Task: estimate the ωB97M-V without VV10//ωB97X-D3(BJ) result for gaseous Te(OEt)2 (name: diethoxotellurium) (remark: not checked against measurements).
Answer: isotropic static electronic polarizability 14.7 Å3